KNi2O4 in R-3m, no. 166
functional: DFT (r2SCAN)
remark: the magnetic order is undecided
magnetic moment: 0.00 μB/atom

Li3MnCl5 in P2/m, no. 10
functional: r2SCAN+U
remark: the magnetic order is undecided
magnetic moment: 0.56 μB/atom

RbCr2SbO6 in Cmcm
functional: r2SCAN+U
magnetic moment: 0.00 μB/atom

NiFe3S6 in Cm, no. 8
functional: DFT (r2SCAN)
magnetic moment: 0.23 μB/atom

CrO in P42/mmc
functional: r2SCAN+U
magnetic moment: 0.00 μB/atom

RaSrLuTaO6 in I-4, no. 82
functional: DFT (r2SCAN)
magnetic moment: 0.00 μB/atom

Nb4I9Cl3 in P1, no. 1
functional: r2SCAN+D4
magnetic moment: 0.00 μB/atom

Pb2Mg5Se7 in R-3m, no. 166
functional: r2SCAN+rVV10
magnetic moment: 0.00 μB/atom